Task: estimate the BEEF-vdW result for Fr2Ag3Au3S4 [P-1] (remark: doubtful: the cell and its end members may not have kept one structure).
Answer: formation energy referenced to the P-3m1 phases of FrAg3S2 and FrAu3S2 -8.580 meV/atom